| compound | system | theory | remark | harmonic vibrational frequency of the band's lowest mode [1/cm] | harmonic wavenumber of the highest mode in the band [1/cm] | harmonic wavenumber for polarization perpendicular to the surface [1/cm] | harmonic frequency for in-plane polarization [1/cm] |
|---|---|---|---|---|---|---|---|
| (101) surface of α-cristobalite SiO2 with 4.9 Q³ silanols/nm² | band of the rock of CH3 bonded to Si (mixed with the antisymmetric Si-C stretch of CH3 bonded to Si; the 2nd highest in wavenumber of 3 such; 2 modes per cell) at the reacting site after the step Hf-O-H* + SiMe3(NMe2) → Hf-O-SiMe3* + HNMe2 (earlier: HfCl4 binds at O-H and loses Cl as HCl, then H2O replaces the grafted group's Cl with OH, releasing HCl (three times)), slab model with a cell area of 1.6 nm² | r2SCAN+rVV10 | such values missed their lab check in r2SCAN+rVV10; the product may have lower forms | 763 | 769 | 763 | 768 |